Task: estimate the HSE result for monoclinic SrY2Te4 (P2/m, no. 10).
Answer: cell length a 7.547 Å, lattice parameter b 4.450 Å, lattice parameter c 8.075 Å, theoretical density 4.981 g/cc, mean nearest-neighbour distance 3.094 Å and conventional unit cell angle β 107.5 °